crystal	functional	remark	thermochemical threshold energy at 0 K [eV]
dissociative electron capture by TeI to give Te + I⁻ in the gas phase	CCSD(T)//ωB97X-D3(BJ)	not checked against measurements	-1.24